Simulation summary

A surface O atom (bonded to Ga, Zn and In, and to In of the adsorbate; 2.0 Å below the adsorbate-free surface's top heavy atom) beside the adsorbed product of the step O-In(acac)2* + H2O → O-In(OH)(acac)* + Hacac (earlier: In(acac)3 binds at O-H and loses acac as Hacac) on amorphous InGaZnO4 surface at a coverage of 6.9 OH per nm² (coverage 0.86 per nm²) was studied in r2SCAN+rVV10 (remark: one small patch, and a learned potential made the glass; the surface is metastable, as it has a lower form; the product may have lower forms), where its O–Ga bond length equals 1.90 Å, its O–Zn bond length equals 1.91 Å, its O–In bond length equals 2.27 Å and its distance from surface O to the bonded In atom of the adsorbate equals 2.26 Å.